Simulation summary

1. amorphous InGaZnO4 (a-InGaZnO4), O atom (bonded to 1 In and 2 Ga at 1.85 to 2.20 Å), sample 1, generated by quenching, no defect introduced: r²SCAN with semicore states (remark: such values missed their lab check; a learned potential made the glass) ¹⁷O quadrupolar coupling constant C_Q 4.56 MHz